Calculated properties

[r2SCAN+rVV10] SmMoO4Cl in No. 12 (remark: 4f moments left out): magnetization M = 0.00 μB/atom
[r2SCAN meta-GGA] Ba24NiMo7O48 in P1 (remark: the magnetic order is undecided): magnetization M = 0.03 μB/atom
[r2SCAN+U+rVV10] Cs2MnCl6 in No. 225: magnetization M = 0.00 μB/atom
[r2SCAN meta-GGA] Ti5VN4 in No. 47: magnetization M = 0.00 μB/atom
[HSEsol] Ag16In15SbSe16S16 in C2: magnetization M = 0.00 μB/atom
[r2SCAN meta-GGA] CuAlTeS in No. 9: magnetization M = 0.00 μB/atom
[r2SCAN meta-GGA] Ba2Pd2Ge in Fdd2: magnetization M = 0.00 μB/atom
[r2SCAN meta-GGA] CuC4NH3I in No. 2: magnetization M = 0.00 μB/atom
[r2SCAN meta-GGA] YNb3O9 in No. 15: magnetization M = 0.00 μB/atom
[r2SCAN+rVV10] Rb3BiBr6 in Pnma: magnetization M = 0.00 μB/atom
[r2SCAN+rVV10] Bi2O2Te in No. 139: magnetization M = 0.00 μB/atom
[r2SCAN+rVV10] Tl2ZnTe2 in No. 15: magnetization M = 0.00 μB/atom
[r2SCAN meta-GGA] La3RuTl in No. 62: magnetization M = 0.00 μB/atom
[r2SCAN meta-GGA] Y3Zr5N8 in R-3m: magnetization M = 0.00 μB/atom
[r2SCAN meta-GGA] CeSn3 in No. 221 (remark: the magnetic order is undecided): magnetization M = 0.26 μB/atom
[r2SCAN meta-GGA] SrAl2Sb2O7 in No. 155: magnetization M = 0.00 μB/atom
[r2SCAN+rVV10] BaRhAs in No. 194: magnetization M = 0.00 μB/atom
[r2SCAN meta-GGA] YBiGeO5 in Pbca: magnetization M = 0.00 μB/atom
[HSE06 hybrid DFT] Ruddlesden–Popper Sr3Zr2O7 in No. 36: magnetization M = 0.00 μB/atom
[r2SCAN meta-GGA] TiAl3-type Pd3In in I4/mmm: magnetization M = 0.00 μB/atom
[r2SCAN meta-GGA] NiBe2 in No. 70: magnetization M = 0.00 μB/atom
[r2SCAN meta-GGA] Tb2NiSi in No. 38 (remark: 4f moments left out): magnetization M = 0.00 μB/atom
[r2SCAN meta-GGA] Cu8CoGa7O16 in No. 1 (remark: the magnetic order is undecided): magnetization M = 0.12 μB/atom
[r2SCAN meta-GGA] TiPt5Si in No. 123: magnetization M = 0.00 μB/atom
[r2SCAN meta-GGA] Hf3CuN in No. 63: magnetization M = 0.00 μB/atom
[r2SCAN meta-GGA] ScPd2In2 in No. 164: magnetization M = 0.00 μB/atom
[r2SCAN+rVV10] PbMg(BO3)2 in No. 148: magnetization M = 0.00 μB/atom
[PBE0] Sr3LaMg8(PO4)8 in No. 143 (remark: the magnetic order is undecided): magnetization M = 0.02 μB/atom
[r2SCAN+rVV10] Mg2CdTeSe2 in P63mc: magnetization M = 0.00 μB/atom
[r2SCAN meta-GGA] Ti3Mn2Hg in No. 123: magnetization M = 0.00 μB/atom
[HSEsol] Zn16Si16CSb31 in No. 5: magnetization M = 0.00 μB/atom
[r2SCAN meta-GGA] AgNb8Mo3O30(O2) in P1 (remark: the magnetic order is undecided): magnetization M = 0.02 μB/atom